{"compound": "single Ti atom adsorbed on Os(0001)", "method": "r2SCAN+rVV10", "d_TS(ad–Os), shortest, lowest-barrier hop [Å]": 2.37, "saddle-point height over the outermost atom of the clean surface, lowest-energy hopping path [Å]": 1.89, "Bader charge at the transition state for the most favourable hop [e]": 1.21, "adatom local spin magnetic moment, magnitude, by Hirshfeld analysis at the saddle of the minimum-barrier hop [μ_B]": 0.00}